First-principles data

compound, space group, case, method, remark, result
Cu2LiKBr4, No. 23, "(001) facet, 4.2 Å thick", PBEsol, -, CBM depth below vacuum 2.70 eV
CoSBr, No. 12, "nanosheet, 2L", vdW-DF3-opt2, -, CBM depth below vacuum 5.11 eV
Ga2AgSc2, No. 127, "(100) facet, 6.7 Å thick", r2SCAN, -, calculated energy band gap 0.00 eV
MoW3Ge2Si6, No. 12, "arsenic incorporated on the silicon sublattice (AsSi) (next to 3 Mo, 5 Si and 2 W), substituted fraction x = 1/18", AM05, doubtful: it includes the strain energy of another functional's geometry, substitution energy 1.15 eV
Ti6ZrSb6, No. 191, "(10-11) facet, 8.6 Å thick", vdW-DF2, -, calculated energy band gap 0.00 eV
InAgTi, -, "thin (11-20)-oriented layer, thickness ≈ 9 Å, Mg substituted for the outermost Ag", HSE06, -, total magnetic moment per atom 0.56 μB per atom
Al4Pt3IrSr2, No. 21, "silver incorporated on the platinum sublattice (AgPt) (4-fold site), substituted fraction x = 1/9", MACE-MPA-0 (machine-learned potential), -, substitution energy 1.77 eV
SnMnS4, No. 10, "nanosheet, layer number N = 1", HSE06, -, CBM depth below vacuum 5.98 eV
KScO2, P63/mmc, -, HSE06, -, calculated smallest valence-to-conduction band gap at the same k-point 6.034 eV
PtNi3La2Si3Ge, No. 115, -, HISS, -, average DOS within approximately ±0.4 eV of the Fermi level 0.391 states/eV per atom; mixing enthalpy with respect to P-4m2 La2Ni3PtGe4 and P-4m2 La2Ni3PtSi4 3.595 meV per atom
A-site-ordered perovskite Mn4Cu3EuO12, -, "gallium incorporated on the manganese sublattice (GaMn), substituted fraction x = 1/8", r2SCAN, not the ground state; doubtful, substitution energy 0.14 eV
rock salt YP, -, "tellurium incorporated on the phosphorus sublattice (TeP), substituted fraction x = 1/16", r2SCAN, -, average DOS within approximately ±0.4 eV of the Fermi level 0.112 states/eV per atom
RhIrCa2Ge4, No. 38, "bismuth incorporated on the germanium sublattice (BiGe) (next to 1 Ge, 2 Ir and 1 Rh), substituted fraction x = 1/16", vdW-DF-cx, -, average DOS within approximately ±0.4 eV of the Fermi level 0.434 states/eV per atom
Te, No. 221, "(111) facet, 9.1 Å thick", PBEsol, doubtful, average DOS within approximately ±0.2 eV of the Fermi level 0.704 states/eV per atom
Ru3Pt2, I4/mmm, "neutral Pt vacancy, 25-atom cell, Pt-rich", r2SCAN, -, energy of formation 2.23 eV
HgCu2O4, No. 141, "neutral mercury-site vacancy (VHg), 28-atom simulation cell", r2SCANh, doubtful, calculated max. energy gap near EF 0.558 eV
PtTi3, No. 223, "bismuth incorporated on the titanium sublattice (BiTi), substituted fraction x = 1/24", PBEsol, -, average DOS within approximately ±0.4 eV of the Fermi level 1.134 states/eV per atom
TiCs2F6, No. 225, "(110) facet, 6.4 Å thick", HISS+SOC, -, ionization potential (IP) 10.53 eV
InPt, No. 221, -, rVV10, -, average volume per atom 18.9 Å3/atom
BiSn2Ag, No. 11, "(001) facet, 11.1 Å thick", HSE06, -, calculated energy band gap 0.00 eV
Sn4Ir4Sr3, No. 121, "neutral iridium-on-tin antisite (IrSn), 33-atom supercell, referenced to the pure elements", r2SCAN, -, energy of formation 1.36 eV
Pb2InFe3, No. 65, -, r2SCAN+rVV10, -, total magnetic moment per atom 1.28 μB per atom
Ni2VTiSiGe3, No. 12, -, PBEsol, doubtful: the cell and its end members may not have kept one structure, mixing enthalpy with respect to I4/mmm TiVNi2Si4 and I4/mmm TiVNi2Ge4 10.44 meV per atom
SiGeS4, No. 4, -, r2SCAN+D3(BJ), -, heat of formation -0.65 eV per atom
InVO3, No. 161, -, TM, -, average DOS within approximately ±0.4 eV of the Fermi level 0.279 states/eV per atom; electron spin polarization in an energy window around EF 98.33 %; highest spin magnetic moment among all atomic sites 1.814 μ_B
PbCs2Cl6, No. 147, -, evGW0@r2SCAN, -, calculated max. energy gap near EF 3.871 eV; calculated energy separation between the highest filled and lowest empty states 3.526 eV
Ga9Zr2Y, No. 123, "neutral gallium-site vacancy (VGa) (site 3 of 4), 24-atom simulation cell", LDA, -, average DOS within approximately ±0.4 eV of the Fermi level 0.344 states/eV per atom
GaAu5Ba2, No. 107, "(100) facet, 13.0 Å thick", MACE-MPA-0 (machine-learned potential), "doubtful: the cells may differ in a second way, such as a distortion that only some of them made, so their differences needn't come from the stated change", surface energy 0.56 J/m^2
NiScC2, No. 129, "(100) facet, 8.3 Å thick", r2SCAN+rVV10, -, average DOS within approximately ±0.2 eV of the Fermi level 0.448 states/eV per atom
In2Ni3, No. 194, "(10-10) facet, 9.0 Å thick", PBEsol, -, WF 4.33 eV
SnCu5, No. 216, "neutral copper-site vacancy (VCu) (16-fold site), 24-atom simulation cell", vdW-DF3-opt1, -, average DOS within approximately ±0.4 eV of the Fermi level 0.403 states/eV per atom
Ag2CaTeSe4, No. 74, "neutral tellurium-on-calcium antisite (TeCa), 32-atom supercell, referenced to the pure elements", PBEsol, -, energy of formation 3.42 eV